DFT results

According to DFT-r2SCAN, La2MgNbO6 (P2_1/c) has a formation energy from the elements of -3.34 eV atom⁻¹.
According to r2SCAN+rVV10, Tl2CdBr3Cl (Immm) has a formation energy from the elements of -1.04 eV atom⁻¹.
According to DFT-r2SCAN, In2O3 (P6_3/mmc) has a formation energy from the elements of -1.76 eV atom⁻¹. Experimentally, In2O3 (Ia-3) has a formation enthalpy of -221.3 kcal/mol (298 K).
At the DFT-r2SCAN level, K2Cd2(SO4)3 (P2_12_12_1) shows a formation energy from the elements of -1.74 eV atom⁻¹.
According to DFT-r2SCAN, La3RhPd2Sn3 (P-62m) has a formation energy from the elements of -0.99 eV atom⁻¹.
According to r2SCAN+rVV10, CsNiPS4 (I4/mcm) has a formation energy from the elements of -0.73 eV atom⁻¹.
According to DFT-r2SCAN, CeMn2Si2 (I4/mmm) has a formation energy from the elements of -0.61 eV atom⁻¹.
At the r2SCAN+rVV10 level, ordered W0.5Mo0.5Te1.5Se0.5 (P-6m2) shows a formation energy from the elements of -0.30 eV atom⁻¹.
According to DFT-r2SCAN, Ca6Ag5In (Cmmm) has a formation energy from the elements of -0.32 eV atom⁻¹.
According to DFT-r2SCAN, La7Ir3 (P6_3mc) has a formation energy from the elements of -0.64 eV atom⁻¹.
According to r2SCAN+rVV10, Ba3SbO (Pm-3m) has a formation energy from the elements of -1.81 eV atom⁻¹.
At the DFT-r2SCAN level, Sc4Rh3Pd (R-3m) shows a formation energy from the elements of -1.02 eV atom⁻¹.